First-principles data

Crystal  Case  Method  Remark  Minimum bond distance r_min(Rh–Rh) [Å]  Longest Rh–Rh bond length [Å]  Rh(surface)-Si(adsorbate) bond distance [Å]
adsorbate-free Rh (111) facet  surface Rh atom (bonded to 9 Rh, and to Si of the adsorbate; 0.1 Å above the adsorbate-free surface's top heavy atom; one of 2 alike) beside intact adsorbed SiCl2, surface coverage 1.01 nm⁻²  r2SCAN+rVV10  at best metastable, as a reacted form is lower  2.62  2.81  2.26